Within optB88-vdW, BaLuFe4O7 (I-4, #82) is found to have a magnetic moment of 1.3 μB per atom.